DFT results

## 2H-MoS2, O–Cl defect pair (O_S–Cl_S), 2H polytype, at the measured lattice, charge +1
DFT (r2SCAN) results
remark: such values missed their lab check, which had only other elements
initial-state Mo 3d core-level binding-energy shift relative to the perfect crystal, averaged over 3 atoms 1.8 Å from the defect center: 0.89 eV
initial-state S 2p core-level binding-energy shift relative to the perfect crystal, averaged over 6 atoms 3.4 Å from the defect center: 0.48 eV
initial-state S 2p core-level binding-energy shift relative to the perfect crystal, averaged over 6 atoms 3.7 Å from the defect center: 0.45 eV